Computed values

[PBEsol on HSE06 geometries] wurtzite AlN, Al-site Sc paired with Al-site B (ScAl–BAl), charge -1, spin 1/2, about C1 symmetry, nucleus: N with 1 B at 1.55 Å, 2 Al at 1.91 to 1.93 Å and 1 Sc at 2.11 Å, 2.11 Å from the atom with the most spin: isotropic part of the nitrogen-14 hyperfine tensor = 25.3 MHz, ¹⁴N anisotropic hyperfine constant b (A∥ = a + 2b) = 1.45 MHz, CQ(¹⁴N) = -1.58 MHz, Voronoi spin population of the atom = 0.047 electrons
[PBEsol on HSE06 geometries] h-BN (P63/mmc), N on B's site, at the measured lattice, charge +1, spin 1/2, about D3h symmetry, nucleus: N with 3 N at 1.38 Å, part of the defect and with the most spin: isotropic part of the nitrogen-14 hyperfine tensor = 18.6 MHz, ¹⁴N anisotropic hyperfine constant b (A∥ = a + 2b) = 27.4 MHz, CQ(¹⁴N) = -6.16 MHz, Voronoi spin population of the atom = 0.395 electrons
[PBEsol on HSE06 geometries] hexagonal GaN, Ga-site Sn paired with Ga-site Ca (SnGa–CaGa), charge +1, spin 1/2, about C1 symmetry, nucleus: N with 4 Ga at 1.92 to 1.96 Å, 2.87 Å from the atom with the most spin: isotropic part of the nitrogen-14 hyperfine tensor = 2.06 MHz, ¹⁴N anisotropic hyperfine constant b (A∥ = a + 2b) = 3.29 MHz, CQ(¹⁴N) = 0.29 MHz, Voronoi spin population of the atom = 0.062 electrons